* TmAu(110) (Pm-3m)/CdS(110) (F-43m): r2SCAN+rVV10 shortest interatomic distance across the interface 2.62 angstrom, interface dipole potential step ΔV -1.02 eV
* HfSi(110) (Pnma)/Ba2ZrO4(001) (I4/mmm): r2SCAN+rVV10 shortest interatomic distance across the interface 1.97 angstrom, interface dipole potential step ΔV 2.79 eV
* NbGe2(10-10) (P6222)/Ba2ZnSb2(010) (Ibam): r2SCAN+rVV10 shortest interatomic distance across the interface 2.93 angstrom, interface dipole potential step ΔV 1.25 eV
* MoTe2(001) (P21/m)/Ge2As2Te5(0001) (P-3m1): r2SCAN+rVV10 shortest interatomic distance across the interface 3.79 angstrom, interface dipole potential step ΔV 0.17 eV
* Co2MnSi(110) (Fm-3m)/SnO(001) (P4/nmm): r2SCAN+rVV10 shortest interatomic distance across the interface 2.41 angstrom, interface dipole potential step ΔV 0.87 eV
* Ir4Si5(100) (P21/m)/RbSmO2(0001) (R-3m): r2SCAN+rVV10 shortest interatomic distance across the interface 3.44 angstrom, interface dipole potential step ΔV 3.05 eV
* Ir(100) (Fm-3m)/PrOCl(001) (P4/nmm): r2SCAN+rVV10 shortest interatomic distance across the interface 2.42 angstrom, interface dipole potential step ΔV 0.97 eV
* ErMg(110) (Pm-3m)/SrAl4O7(001) (C2/c): r2SCAN+rVV10 shortest interatomic distance across the interface 2.12 angstrom, interface dipole potential step ΔV 0.64 eV